DFT results

[PBE] Sr2TiZrO6 in P4mm: theoretical direct gap E_g,dir = 2.728 eV
[PW91] RuCoPd2Si8 in P4mm (remark: doubtful: it includes the strain energy of another functional's geometry): formation energy per atom = -0.23 eV atom⁻¹
[PBE] Hf2SiN4 in I-42d, biaxial ε_∥ = +2.4%, (001) plane: a = 7.433 angstrom, lattice parameter c = 6.505 angstrom, crystallographic density D_x = 8.151 g/cm3, mean nearest-neighbour distance = 1.854 angstrom, shortest Si–neighbor distance in the first coordination shell = 1.765 angstrom, maximum distance from Si to its first-shell neighbors = 1.765 angstrom
[vdW-DF-C09] 1T-PtSe2 (remark: without LO-TO splitting): highest phonon wavenumber at q = 0 (without LO–TO splitting) = 220 1/cm
[LDA] ZrMo2N3 in P6322, biaxial ε_∥ = -2.4%, (11-20) plane: lattice parameter c = 5.567 angstrom, crystallographic density D_x = 8.906 g/cm3, mean nearest-neighbour distance = 2.147 angstrom, shortest Mo–neighbor distance in the first coordination shell = 2.125 angstrom, maximum distance from Mo to its first-shell neighbors = 2.212 angstrom, ε_zz (z normal to the (11-20) plane) = 2.510 %
[LAK] Sc2CO in R-3m (remark: doubtful: it includes the strain energy of another functional's geometry): formation energy per atom = -2.11 eV atom⁻¹
[r²SCAN] BSb, 2D form: IP = 4.66 eV
[PBEsol] La4LuSc3O12 in P-1, ε = +2% along [001], all other strain components zero (remark: doubtful): directional harmonic mean hole mass ⟨1/m_h*⟩⁻¹ = 1.089 m0